Calculated properties

Compound, System, Method, Remark, Acceptor···H separation in the H bond accepted from O–H [Å], Perpendicular height above the outermost heavy atom of the adsorbate-free substrate [Å]
hydroxylated α-Al2O3(0001) surface with 15.3 bridging OH groups per nm², "Cl atom (in Cl5Si2; bonded to Si; accepting an H bond from O; Cl-Si 2.10 Å; one of 2 alike) of the adsorbed product of the step O-H* + Si2Cl6 → O-Si(SiCl3)Cl2* + HCl (SiCl3 = trichlorosilyl), surface coverage 0.73 nm⁻²", r2SCAN+rVV10, the product may have lower forms, 2.32, 2.9